Formula	Case	Method	Remark	Ionization potential (IP) [eV]
In2TeSe	sheet, +2% uniaxial strain in its plane, at right angles to a shortest lattice vector	PW91	doubtful	5.40